Simulation summary

According to PBEsol, the RhPd₂In₆(112̄0) surface (P3̄m1) (6.7 Å film) has a surface energy σ of 0.99 J m⁻². At the HSE06 level, the Y₂HfN₃(001) surface (I4/mmm) (14.1 Å film) (remark: doubtful: it includes the strain energy of another functional's geometry) shows a surface energy σ of 0.99 J m⁻². According to LDA, the TlCrVI₆(112̄0) surface (P312) (10.6 Å film) (remark: doubtful: it includes the strain energy of another functional's geometry) has a surface energy σ of 0.32 J m⁻². At the MS1 level, the YCuS₂(112̄0) surface (P3m1) (5.8 Å film) (remark: doubtful: it includes the strain energy of another functional's geometry) shows a surface energy σ of 0.69 J m⁻².